Computed values

Formula & Symmetry & Case & Theory & Remark & Result \\
\hline
diamond cubic silicon & - & V(Si) center, charge +1, spin 1/2, about D2d symmetry, nucleus: Si with 4 Si at 2.35 to 2.41 Å, 2.39 Å from the atom with the most spin, mean of 4 alike & r2SCAN on HSE06 geometries & the ground state is unsure; may not be the lowest state of this charge; not fully relaxed; not the lowest state that a search found & integrated spin magnetization in the atom's Voronoi volume -0.002 electrons \\
single Mn atom on free-standing monolayer 1H-MoSe2 with a V_MoSe6 vacancy complex (one Mo and its six Se neighbours missing) & - & - & rev-vdW-DF2 on r2SCAN+rVV10 geometries & not checked against measurements; the empty opening is metastable; a trap on the path costs more to leave; leaving the opening costs more & barrier to cross the sheet from its landing position 0.23 eV \\
germanium (Ge) & Fd-3m & in compression along [111], other stresses relaxed & r2SCAN & - & true stress in compression at 12% strain 18.3 GPa; true stress in compression at 14% strain 20.3 GPa; true stress in compression at 16% strain 22.0 GPa; true stress in compression at 17.4% strain 22.3 GPa; true stress in compression at 18% strain 22.3 GPa; true stress in compression at 19% strain 21.8 GPa \\
surface reaction Zn(C2H5)_ad → Zn_ad + C2H5_ad on Ru(0001) & - & - & rev-vdW-DF2 & - & dTS(Zn-C), breaking bond 2.08 angstrom; imaginary frequency of the transition state (magnitude, rigid slab) 92 cm-1; Bader charge on the adsorbate in the transition state (net) 0.12 e; zero-point energy contribution to the forward activation barrier -0.05 eV \\
CH3-covered Rh(211) & - & 1.07 nm² cell & rev-vdW-DF2 & - & work function Φ at 10.3 nm⁻² 4.47 eV; average Bader charge per adsorbate at a coverage of 10.3 nm⁻² -0.16 e \\
amorphous InGaZnO4 generated with a cooling rate of 3 K/ps & - & Zn atom (bonded to 5 O; 3.16 Å from the defect) at an O vacancy holding one H (charge +1; as H on metal; the missing O was bonded to 1 In, 1 Ga and 1 Zn; nearest metals In at 1.7 Å, Ga at 2.1 Å, Zn at 2.2 Å, Zn at 2.8 Å and Ga at 3.0 Å) & HSE06 on r2SCAN geometries & such values missed their lab check; a learned potential made the glass & ⁶⁷Zn quadrupole coupling C_Q (eQV_zz/h) 21.8 MHz \\
bare Si0.5Ge0.5(100), with buckled dimers (p(2×2)) & - & one impact of a neutral 25 eV Ar atom, incident along the normal, aimed at a point 0.1 Å from the highest Si atom, on a line that passes 0.10 Å from Si 0.9 Å below the top and 1.97 Å from Ge 3.1 Å below the top, slab at 0 K, depths below the host's highest atom, negative above it & r2SCAN molecular dynamics & one trajectory, not a mean & kinetic energy (KE) of the substrate atoms at a simulation time of 46.7 fs 11.64 eV; kinetic energy (KE) of the substrate atoms at a simulation time of 70 fs 14.96 eV; kinetic energy (KE) of the substrate atoms at a simulation time of 113.6 fs 9.15 eV; kinetic energy (KE) of the substrate atoms at a simulation time of 155.6 fs 5.26 eV; kinetic energy (KE) of the substrate atoms at a simulation time of 197.6 fs 5.40 eV; kinetic energy (KE) of the substrate atoms at a simulation time of 233.6 fs 6.09 eV \\
gas-phase reaction GeH2(C2H4) → GeH2 + C2H4 & - & - & a collision-limit estimate on CCSD(T)//PBE0-D3(BJ) & not checked against measurements & log10 of the upper-bound first-order rate constant (s⁻¹) in the high-pressure limit at 200 °C 9.2; log10 of the upper-bound first-order rate constant (s⁻¹) in the high-pressure limit at 300 °C 10.5; log10 of the upper-bound first-order rate constant (s⁻¹) in the high-pressure limit at 400 °C 11.4 \\
gaseous Ni(O2CH)⁺ & - & triplet, cation of: (formato)nickel & ωB97X-D3(BJ) & - & zero-point vibrational energy 0.653 eV; lowest harmonic vibrational frequency 362 cm-1; maximum harmonic vibrational wavenumber 3179 cm-1 \\
a-SiO2 with a surface OH coverage of 4.1 per nm² & - & reaction [C7H17NO2Si]H* + Ru(EtCp)2 → [C7H17NO2Si]Ru(EtCp)* + EtCpH (Ru(EtCp)2 = bis(ethylcyclopentadienyl)ruthenium) at a full inhibitor layer of (3-aminopropyl)triethoxysilane (bound by APTES + H* → SiC7H18NO2* + C2H6O; 1.4 per nm²), 1.45 nm² cell & rev-vdW-DF2//r2SCAN+rVV10 & not checked against measurements; one patch of a glass that a learned potential made; the slab has a lower form & E(adsorbed products) − E(separated reactants) 1.33 eV \\
m-ZrO2 (-111) twin boundary & - & - & HSE06 & not checked against measurements; may depend on the cell's size & separation energy 1.21 J m⁻² \\
interstitial N at the coincidence interface of B20 CoSi(001) with Ru(0001) & - & one solute atom per 0.96 nm², matched at 5:15 surface cells, rotated by 11.6°, Ru strained by 2.5% and -1.4% & RPBE & the same calculation in r2SCAN missed its lab check; an idealized interface, with no sites tried inside the Ru; the interface was relaxed in a higher electronic state; the host has moments that may be an artifact; the conductor would break within itself first & effect of solute on work of separation, per solute atom, Rice-Wang (positive = cohesion-enhancing, negative = embrittling), Ru-side fracture surface carrying the solute -1.99 eV \\
4H-silicon carbide & P63mc & Cu(C) center, 4H polytype, quasi-cubic (k) C site, neutral, 3 unpaired electrons & HSE06 & its small supercell probably lowers the symmetry; from a small supercell, whose images affect the defect strongly & on-site force constant of Cu along the softest direction 18.0 eV/Å²; Cu self-force constant in the principal direction of intermediate stiffness 18.0 eV/Å²; on-site IFC of Cu (stiffest axis) 18.5 eV/Å² \\
C diffusion along the coincidence interface of Rh(111) with β-Si3N4(0001) & - & matched at 25:3 surface cells, rotated by 30°, Si3N4 strained by 2% and 2% & PBEsol & the same calculation in r2SCAN missed its lab check; an idealized interface & segregation energy relative to the most stable site in bulk Rh (negative = favourable) -0.86 eV \\
BN* dissociation to B* and N* on the Mo(321) surface & - & - & RPBE//rev-vdW-DF2 & not checked against measurements & ΔrE for separately adsorbed species 0.55 eV \\
cubic zinc(II) selenide & - & Hf(Zn) center & HSE06 & - & photoluminescence linewidth at 300 K for recombination of a valence-band hole with the defect in charge state +1 0.31 eV \\
bare W(110) slab & - & reaction [C2H5O]* + MoCl5 → Cl* + [C2H5O]MoCl4 at a full inhibitor layer of ethanol (bound by EtOH → C2H5O* + ½ H2; 6.7 per nm²), 1.48 nm² cell & optB88-vdW//r2SCAN+rVV10 & not checked against measurements; a lower path may exist; from a constrained structure, not a true saddle; the adsorbed precursor is ionized, so this holds only at about one per cell & reaction barrier from the adsorbed state 1.80 eV \\
amorphous Si44N62H26 (a model of SiN:H at 20 at.% H concentration) & - & one H2O molecule & transition-state theory on rev-vdW-DF2 on r2SCAN+rVV10 geometries & not checked against measurements; the glass is a bond-switching model; may hold only below about 10^1 Pa; for the intact gas, which may also react with the glass; may be too low, as a cell with no path isn't counted; uncertain by an order of magnitude or more; a real film may be far more permeable; in some cells the gas reacts beyond the saddle & decadic logarithm of the gas permeability coefficient in mol/(m s Pa), low-concentration limit, 25 °C, median of 4 model cells -40.2 \\
w-aluminum nitride & - & V(Al) center, net spin 3 μB at charge 0 and 2 μB at charge -1 & DD-r2SCAN & such barriers missed their lab check, and real ones can be far lower & Eb (Marcus), hole capture, q = -1 1.14 eV \\
C in place of one Ti atom 2.2 Å below the TiN(100) surface & - & C relaxes off the site & r2SCAN+rVV10 on rescaled rev-vdW-DF2 geometries & the same calculation in rev-vdW-DF2 missed its lab check on pure metals; metastable, as a structure with a displaced host atom lies over 1 eV lower & formation energy of substitutional C at the Ti site with respect to CH4(g) − 2 H2(g) and Ti(s) 8.79 eV \\
BO on the Al-terminated (110) surface of Al3Ta & - & - & RPBE//rev-vdW-DF2 & the same calculation in rev-vdW-DF2 missed its lab check & E_form (ref. BH3(g), H2O(g), H2(g)) -1.30 eV \\
zinc-blende gallium(III) arsenide & F-43m & Cl(As) center, charge +2 & HSE06 & - & d_Cl–Ga (4 nearest Ga) 2.73 angstrom \\
single Ir adatom at a B-type step on Ir(111) with Zn in every other edge site & - & - & transition-state theory on RPBE with r2SCAN+rVV10's prefactor & the same calculation in r2SCAN+rVV10 missed its lab check on barriers; the adatom is metastable, as it's lower once it enters or rearranges the surface; the added element's arrangement is assumed & hopping rate per path along the step edge, at its foot, at 25 °C 80 s⁻¹; hopping rate per path along the step edge, at its foot, at 100 °C 9500 s⁻¹; hopping rate per path along the step edge, at its foot, at 250 °C 2.2e+06 s⁻¹; hopping rate per path along the step edge, at its foot, at 400 °C 4.5e+07 s⁻¹ \\
substitutional Cr on the Mo site next to S vacancy in freestanding 2H-MoS2 monolayer & - & - & r2SCAN+rVV10 with spin–orbit coupling & such values missed their lab check & (1-/2-) CTL above the VBM 2.42 eV; (1-/2-) CTL below the CBM -0.70 eV; (-1/-2) charge transition level relative to the vacuum level -3.70 eV \\